{"compound": "zinc-blende ZnSe", "system": "nearest-neighbor In_{Zn}–Cl_{Se} pair, charge 0, Cs symmetry", "method": "PBEsol at r2SCAN's lattice", "remark": "the structure may be metastable in r2SCAN", "average Cl–Zn bond length (2 bonds of the defect Cl, 64-site supercell, single k-point) [Å]": 2.364}